Compound & Symmetry & System & Method & Result \\
\hline
NH4LiPO3F & P21/c & electrons & r²SCAN + SOC & Seebeck coefficient α for a doping density of 1e+18/cm³ at 600 K -502 μV/K; Seebeck coefficient α for a doping density of 1e+19/cm³ at 600 K -306 μV/K; Seebeck coefficient α for a doping density of 1e+20/cm³ at 600 K -131 μV/K \\
CsYHgSe$_3$ & Cmcm & - & r²SCAN+rVV10 & average phonon frequency of the Cs atoms 56 cm⁻¹; average phonon frequency of the Y atoms 128 cm⁻¹; average phonon frequency of the Hg atoms 68 cm⁻¹; average phonon frequency of the Se atoms 132 cm⁻¹ \\